- Sb3Te2 (space group R-3m, #166), neutral Te-site vacancy, 65-atom simulation cell, Te-rich chemical potentials: SOGGA (remark: doubtful: it includes the strain energy of another functional's geometry) defect formation energy 0.7 eV
- (010) Cd3SSeTe surface (space group Cc, #9), film thickness 3.8 Å: HSE06 E_vac − E_VBM 6.1 eV
- ordered Hf0.5Zr0.5V2 (space group F-43m, #216), Ta substitutional on Hf, substitution level 1/4: SCAN+rVV10 near-Fermi-level density of states (DOS, window half-width ≈ 0.4 eV) 1.758 states/eV per atom
- PH4I (space group P4/nmm, #129), sheet, layer count 2: rVV10 calculated bandgap energy 3.1 eV
- SnBiSbTe4, neutral Sn-on-Sb antisite in a sheet, 28-atom supercell: BLYP calculated largest spacing between adjacent energy levels near the Fermi level 0.638 eV, calculated HOMO-LUMO energy gap ΔEHL 0.000 eV
- Y6RhZn (space group C2/m), Al substituting for Zn, 1 in 4: r²SCAN near-Fermi-level density of states (DOS, window half-width ≈ 0.4 eV) 1.155 states/eV per atom
- lanthanum palladium silver phosphide La2Pd3AgP4 (space group P-4m2, #115), As substitutional on P (site 3 of 3), x_As = 12.5%: HSE06 near-Fermi-level density of states (DOS, window half-width ≈ 0.4 eV) 0.243 states/eV per atom
- Sr2Pd2Bi3 intermetallic, (100) film, ~11 Å thick, indexed on the ordered crystal's axes, outermost Bi replaced by As: TM work function φ 3.0 eV
- ordered Mg0.25Hg0.75Te (space group Pmn2_1, #31), neutral Te-on-Hg antisite (site 2 of 2), 32-atom supercell: HSE06 (remark: doubtful) calculated largest spacing between adjacent energy levels near the Fermi level 0.818 eV, calculated HOMO-LUMO energy gap ΔEHL 0.818 eV
- Fe2Pt2PdNi3 intermetallic (space group P4mm, #99), neutral Fe-site vacancy (next to 4 Ni, 4 Pd and 4 Pt), 32-atom supercell: SOGGA near-Fermi-level density of states (DOS, window half-width ≈ 0.4 eV) 0.917 states/eV per atom, spin polarization near EF -45.04 %, net spin magnetization integrated over the cell 33.32 μB, maximum atom-resolved spin moment 3.107 μB
- BaSrSI2 (space group P1, #1): PET-OMAD-S+D3(BJ) (machine-learned potential) V/N 36 A^3/atom
- Ag4Hg2SiGeS6Te2 (space group Pm): M08-HX calculated bandgap energy 3.5 eV
- calcium manganese nickel phosphide CaMnNiP2 (space group I-4m2, #119): PBEsol single-crystal elastic constant C33 86.22 GPa, single-crystal elastic constant C44 93.23 GPa, Poisson's ratio (Hill) 0.190, polycrystalline longitudinal sound velocity 6.300 km/s, vt (polycrystal) 3.899 km/s, elastic-constant Debye temperature TD 530.0 K
- Sc3Mn2IrSnGe2 (space group Amm2, #38): BLYP near-Fermi-level density of states (DOS, window half-width ≈ 0.4 eV) 0.774 states/eV per atom, spin polarization near EF -27.95 %, maximum atom-resolved spin moment 2.999 μB
- Sr2Pd6BSi (space group R-3m, #166), La substitutional on Sr, substitution level 1/8: HSE06 substitution energy -0.8 eV
- La2Ni4P3 (space group I-4m2), (100) surface, 5.9 Å film: PBEsol near-Fermi-level density of states (DOS, window half-width ≈ 0.2 eV) 0.673 states/eV per atom